| compound | symmetry | system | method | ionization potential [eV] |
|---|---|---|---|---|
| SnPbS2(110) | P4/mmm, No. 123 | t_film = 5.9 Å | vdW-DF-cx | 4.36 |